Calculated properties

PET-OMAD-S (machine-learned potential) run on pyrite-type iron ditelluride (Pa-3) finished: longitudinal speed of sound in a polycrystal = 4.967 km/s, transverse speed of sound in a polycrystal = 3.005 km/s, elastic Debye temperature = 364.8 K